DFT results

| compound | case | method | length of the new Ru-N bond in the product [Å] |
|---|---|---|---|
| Si(100)-(2×1), with one NH2 and one H on each dimer, and every NH2 on the same side of the row | reaction N-H* + RuCp2 → N-Ru(C5H5)* + CpH (RuCp2 = bis(cyclopentadienyl)ruthenium), 1.18 nm² cell | r2SCAN+rVV10 | 1.92 |